DFT results

WC gives NiAs-type SnCu in P6_3/mmc, hexagonal a DOS near EF (about ±0.4 eV) of 0.321 states/eV per atom.
r2SCAN+SOC gives beta-technetium(III) chloride a DOS near EF (about ±0.4 eV) of 0.625 states/eV per atom.
rVV10 predicts that Cd on the Sb site (Cd_Sb) (site 1 of 2) in hexagonal GST147 in P-3m1, trigonal (1 in 16) has a substitution energy of -0.14 eV.
HISS gives the (010) surface of Cs2LiSb in Cmcm (13.1 Å film) (remark: doubtful: it includes the strain energy of another functional's geometry) a surface energy γ of 0.43 J/m2.
r²SCAN predicts that a (100) film of VRh2 (about 10 Å thick) has a work function φ of 4.40 eV.
r²SCAN gives a (11-20) slab of AlNbCN in P3m1, trigonal (8.1 Å film) a DOS near EF (about ±0.2 eV) of 0.234 states/eV per atom.
LDA predicts that Pd substituting for Pt in TiPtCu4 in F-43m (25% Pd) has a DOS near EF (about ±0.4 eV) of 0.491 states/eV per atom.
HSE06 predicts that a (110) film of Ti3Co2Cu (about 8 Å thick, with Ru for the outermost Co) has a calculated E_gap of 0.00 eV.